Computed values

With HSE06 with r2SCAN's spin-orbit shift, we obtain for TeO2 on GaSe a computed lower sheet's gap of 2.98 eV and a computed upper sheet's gap of 3.67 eV.
Calculations on the 2D heterostructure MoTe$_2$/Mo$_{0.5}$W$_{0.5}$Se$_2$ with HSE06 with r2SCAN's spin-orbit shift yield a computed lower sheet's gap of 1.76 eV and a computed upper sheet's gap of 1.37 eV.
With HSE06 with r2SCAN's spin-orbit shift, we obtain for the 2D heterostructure InSe/ZnPS$_3$ a computed lower sheet's gap of 3.43 eV and a computed upper sheet's gap of 2.39 eV.
With HSE06 with r2SCAN's spin-orbit shift, we obtain for PdS2 on MoSe2 a computed lower sheet's gap of 1.79 eV and a computed upper sheet's gap of 2.21 eV.